Computed values

A substitutional Pt impurity at the Al site (Pt_{Al}) in alpha-Al2O3 (space group R-3c) (charge +2, spin 1/2, about C1 symmetry, nucleus: O with 4 Al at 1.84 to 2.05 Å, 3.46 Å from the atom with the most spin) was studied in PBEsol on HSE06 geometries, where its ¹⁷O isotropic hyperfine coupling constant equals -2.70 MHz, its anisotropic ¹⁷O hyperfine coupling constant b (A∥ = a + 2b) equals -6.16 MHz, its nuclear quadrupole coupling constant of ¹⁷O equals 2.29 MHz and its spin-up minus spin-down electron count in the atom's Voronoi cell equals 0.037 electrons.

A substitutional S impurity at the O site neighboring a substitutional W impurity at the Hf site (S_{O}–W_{Hf}) in monoclinic HfO2 (charge -1, spin 3/2, on the O site with 3 Hf at a mean 2.08 Å, about C1 symmetry, nucleus: O with 3 Hf at 2.04 to 2.11 Å, 3.0 Å from the atom with the most spin) was studied in HSE06 hybrid DFT, where its ¹⁷O isotropic hyperfine coupling constant equals -6.94 MHz, its anisotropic ¹⁷O hyperfine coupling constant b (A∥ = a + 2b) equals -1.29 MHz, its nuclear quadrupole coupling constant of ¹⁷O equals 2.60 MHz, its η_EFG equals 0.08, its spin-up minus spin-down electron count in the atom's Voronoi cell equals 0.040 electrons and its s-orbital spin population in the atom's PAW sphere equals 0.002 electrons.